Simulation summary

r²SCAN gives the hafnium-vacancy pair (Hf_Si–V_O) in alpha-quartz SiO2 (charge +2, atom: Hf with 6 O at 1.88 to 2.59 Å, part of the defect) a ground-state partial charge on hafnium from Bader analysis of 2.58 e.

r²SCAN+rVV10 gives the band of the W-O stretch of O bonded to Hf and three W (the 2nd highest in wavenumber of 3 such; one mode per cell) at the reacting site after the step HfCl4 → HfCl3* + Cl* on W(110), with half a layer of O in threefold hollows (2×1) (1.1 nm² cell) (remark: not checked against measurements; the product may have lower forms) an infrared intensity I_⊥ (per cell, field perpendicular to the surface plane) of 1.3 km/mol.

DD-PBE0 on HSE06 geometries predicts that antisite gallium on the phosphorus sublattice in GaP (charge -1, spin 1/2, about Cs symmetry, nucleus: Ga with 1 Ga at 2.35 Å and 3 P at 2.37 to 2.38 Å, 2.35 Å from the atom with the most spin) (remark: the isotropic part lacks core polarization) has an A_iso(⁶⁹Ga) of -53.9 MHz and an anisotropic part (A∥ − a_iso)/2 of the ⁶⁹Ga hyperfine interaction of -0.39 MHz.

ωB97M-V//ωB97X-D3(BJ) gives the protonolysis reaction RhH(CO)4(g) + CH3SH(g) → Rh(CH3S)(CO)4(g) + H2(g) (remark: this method missed its lab check on transition metals' reaction enthalpies) an enthalpy change of the reaction at 298 K of 19.2 kJ mol⁻¹, a Gibbs free energy of reaction at 100 °C and 1 bar of 35.8 kJ mol⁻¹, a Gibbs free energy of reaction at 200 °C and 1 bar of 40.4 kJ mol⁻¹, a Gibbs free energy of reaction at 300 °C and 1 bar of 44.7 kJ mol⁻¹ and a Gibbs free energy of reaction at 400 °C and 1 bar of 48.9 kJ mol⁻¹.

ωB97M-V//r²SCAN+rVV10 predicts that NO on clean monoclinic HfO2(001) (molecular adsorption, coverage 0.95 nm⁻²) (remark: not checked against measurements; the surface is metastable, as it has a lower form; a bond of the surface opens) has an adsorption energy (negative if bound) of -0.85 eV.

HSE gives the titanium-yttrium pair (Ti_Hf–Y_Hf) in zircon-type HfSiO4 (charge 0, spin 1/2, about C1 symmetry, nucleus: O with 1 Si at 1.67 Å, 1 Ti at 2.04 Å and 1 Hf at 2.69 Å, 2.21 Å from the atom with the most spin) a p-projected spin magnetization within the atom's PAW sphere of 0.364 electrons.

rev-vdW-DF2 gives the band of the Si-O stretch of OH bonded to Si (mixed with the motion of the slab's own bonds; bend of OH bonded to Si; one mode per cell) at the reacting site after the step H2O(g) → OH* + H* (at the two atoms of one dimer (bare Si and bare Si)) on pristine Si(001)(2×1) (lateral cell size 2.4 nm²) (remark: not checked against measurements; the product may have lower forms) an infrared intensity I_⊥ (per cell, field perpendicular to the surface plane) of 5.6 km/mol.

r²SCAN gives an O vacancy near the interface of Al2SiO5 on GaN(0001) (1.5 Å into the amorphous Al2SiO5 from interface 2, the N face, (000-1), of GaN against Al2SiO5, at a site bonded to 2 Al + 1 Si) (remark: one site in one model; a metastable level in HSE06; the same calculation in HSE06 missed its lab check) a thermodynamic charge-state transition energy (+1/0) from the valence band top of GaN of 1.60 eV.

GGA-PBEsol predicts that the band of the bend of OH bonded to Ga (the higher in wavenumber of 2 such; one mode per cell) at the reacting site before the step O-H* + HfCl4 → O-HfCl3* + HCl on amorphous InGaZnO4 with 6.9 OH per nm² (1.2 nm² cell) (remark: not checked against measurements; one small patch, and a learned potential made the glass) has an infrared intensity I_⊥ (per cell, field perpendicular to the surface plane) of 20 km/mol.

r²SCAN-D4//ωB97X-D3(BJ) gives the pre-reactive complex for gas-phase ligand exchange between AlF3 and SiCl(CH3)3 to form AlClF2 and SiF(CH3)3 (spin-zero state) (remark: not checked against measurements) a 298 K enthalpy referenced to the isolated reactants of -87.6 kJ mol⁻¹.

harmonic transition-state theory on rev-vdW-DF2 gives SiH3N(CH3)2(ads) → SiH2N(CH3)2(ads) + H(ads) on Si-terminated tetragonal WSi2(112), CH3-precovered at 4.8 nm⁻² (simulation cell of 1.24 nm² in the surface plane) (remark: this method missed its lab check on clean surfaces' barriers; the surface itself rearranges; may be too fast, as any rise to the separated fragments isn't counted) a log10 of the forward rate constant in s⁻¹ at 200 °C of -3.4, a log10 of the forward rate constant in s⁻¹ at 300 °C of -1.0, a log10 of the forward rate constant in s⁻¹ at 400 °C of 0.8 and a log10 of the reactive sticking coefficient at 300 °C, neglecting site blocking by the layer of -15.1.

DD-r²SCAN predicts that the scandium-vacancy pair (Sc_Si–V_Si) in 4H-SiC (hexagonal and quasi-cubic Si sites, net spin 2 μB at charge -1 and 3 μB at charge -2, metastable configuration at charge -1) (remark: the same atoms are lower as another defect; may be a broken-symmetry spin state; the spin is unsure; the pair isn't bound at some charges; such values missed their lab check) has a spectral width of the emission at T = 0 K (e⁻ capture, initial q = -1) of 0.33 eV and an emission linewidth at 0 K for hole capture by the -2 charge state of 0.33 eV.

r²SCAN+rVV10 on rev-vdW-DF2 geometries predicts that an ordered monolayer of the carboxylic acid C8H8O2 (R-COOH → RCOO* + H*, R = benzyl, H* on a surface anion) on pristine AlN(10-10) (3.24 molecules/nm², 1 per cell) (remark: this kind of calculation missed its lab check; such changes were mostly too negative) has a coating-induced work function change Δφ from the vacuum level shift under flat-band conditions of -1.35 eV.

DD-PBE0 on HSE06 geometries predicts that rhodium substituting for gallium in β-Ga2O3 (space group C2/m) (charge +1, spin 1/2, on the Ga site with 6 O at a mean 2.00 Å, about Cs symmetry, nucleus: O with 2 Ga at 1.86 to 1.98 Å and 1 Rh at 1.97 Å, 1.97 Å from the atom with the most spin, mean of 2 alike) has an isotropic ¹⁷O HFCC of -5.96 MHz, a ¹⁷O anisotropic hfi parameter (A∥ − a)/2 of -8.09 MHz, a C_Q(¹⁷O) of 6.06 MHz and an integrated spin magnetization in the atom's Voronoi volume of 0.036 electrons.

G₀W₀@r²SCAN + r²SCAN+rVV10 relaxation energies gives Rh on Ga's site in zinc-blende GaSb (space group F-43m) (remark: an unsure finite-size correction; spin-orbit coupling matters here, and is left out; less sure for a partly filled d or f shell; a lower state may be missing; not converged with the cell's size; not checked against measurements) an acceptor level (0/-1) above E_v of 0.61 eV.

LAK on r²SCAN geometries gives an O atom (bonded to 1 In and 2 Ga; 3.30 Å from the defect) at an O vacancy with one H 2.6 Å away (charge -1; as H on metal; the missing O was bonded to 3 In; the metals nearest to the vacant site are In at 1.7 Å, In at 1.8 Å, In at 2.3 Å, In at 3.1 Å and Ga at 3.4 Å) in amorphous In-Ga-Zn-O (In:Ga:Zn = 2:1:1) (remark: such values missed their lab check; a learned potential made the glass; it may ionize in a larger cell; metals trap two of the electrons, and in HSE06 such forms are almost never as stable as charge +1) a nuclear quadrupole coupling constant C_Q of ¹⁷O of 4.18 MHz.

In the lab, Al2O3 (sapphire, R-3c) shows a defect level above the valence band of 0.7 eV (single crystal, for Mg, 220 to 300 K, acceptor, thermal energy to free trapped hole, compensated crystals after UV excitation, thermal recombination kinetics). HSE predicts that magnesium substituting for aluminum in α-Al2O3 (space group R-3c) (net magnetization 1 μB (q = 0), 0 μB (q = -1)) has an acceptor level (0/-1) above E_v of 0.69 eV and an acceptor level (0/-1) below E_c of 7.42 eV.

r²SCAN+rVV10 gives adsorbed H2O2 on bare Ta(110) (coverage 0.81 per nm², reacted: split into 2 × OH (on Ta), 1 O-O bond opened) a summed Bader charge over the original adsorbate atoms of -1.46 e and a work function shift upon adsorption of -0.75 eV.

r²SCAN+rVV10 predicts that the removal of one surface atom as TaO2(g) on O adsorbed on clean cubic TaN(100), coverage 15.6 nm⁻² (lateral cell area of 0.77 nm²) (remark: not checked against measurements; a rebuilt layer, which a real surface needn't reach; an upper bound; r2SCAN+rVV10's magnetism here may be an artefact; the slab may be too thin; the starting surface has a lower form) has a removal energy at the easiest site found, with any ligands taken from the surface of 8.56 eV.

r²SCAN+rVV10 predicts that the band of the Hf-N stretch of N bonded to two C and Hf (mixed with the rock of CH3 bonded to N; the higher in wavenumber of 2 such; one mode per cell) at the reacting site after the step Hf(NMe2)4 → Hf(NMe2)3* + NMe2* on O/Ru(0001) at θ = 1/4 ML, hcp hollow sites, (2×2) (lateral cell size 1.0 nm²) (remark: not checked against measurements; the product may have lower forms) has an infrared intensity I_⊥ (per cell, field perpendicular to the surface plane) of 0.0 km/mol.

TASK predicts that an O dangling bond (backed by one Si) near the interface of amorphous SiO2 on monolayer MoS2 (depth in a-SiO2 = 0.5 Å, relative to interface 1) (remark: one site in one model; a metastable level in HSE06; includes a wider rearrangement of the stack; the same calculation in HSE06 missed its lab check) has a (+1/0) charge transition level above the VBM of monolayer MoS2 of 0.62 eV and a (0/-1) charge transition level above the VBM of monolayer MoS2 of 0.30 eV.

r²SCAN on HSE06 geometries gives molybdenum substituting for titanium in rutile TiO2 (space group P42/mnm) (charge +1, spin 1/2, about Cs symmetry, nucleus: O with 2 Ti at 1.95 to 2.01 Å and 1 Mo at 1.98 Å, 1.98 Å from the atom with the most spin, mean of 2 alike) (remark: its structure isn't quite that of the measured centre) a C_Q(¹⁷O) of -1.58 MHz and an integrated spin magnetization in the atom's Voronoi volume of 0.039 electrons.

transition-state theory on HSE06-D3(BJ) on r²SCAN+rVV10 geometries predicts that one Ar atom on free-standing monolayer 1H-MoS2 with two S vacancies, one in each face and as close as they can be (remark: not checked against measurements; bonds of the sheet break open; new bonds form within the sheet; rough, by a factor of ten or more; no tunnelling) has a log10(k/s⁻¹) for crossing the permeation barrier, per pore, from the gas at 1 bar and 25 °C of -87.3 and a log10(k/s⁻¹) for crossing the permeation barrier, per pore, from the gas at 1 bar and 400 °C of -35.4.

RPBE//rev-vdW-DF2 gives MoOCl adsorbed on Si-terminated Mo3Si(110) precovered with 8.9 O per nm² (simulation cell of 1.35 nm² in the surface plane) (remark: the same calculation in rev-vdW-DF2 missed its lab check on clean surfaces; the surface itself rearranges; the layer rearranges into a higher form than its reference, and a lower one may exist; the layer has a lower arrangement that the search missed) an adsorption energy E_ads (negative = bound) of -3.61 eV and a change in adsorption energy relative to the clean surface (positive = weaker binding) of 0.33 eV.